First-principles data

DFT-r2SCAN run on RaP2O6 (P-31m, No. 162) finished: lowest optical phonon at the zone centre (negative if imaginary) = 89.25 cm⁻¹, mean electronic relative permittivity = 3.118, long-wavelength refractive index (mean over directions) = 1.766, birefringence (extraordinary less ordinary index) = 0.009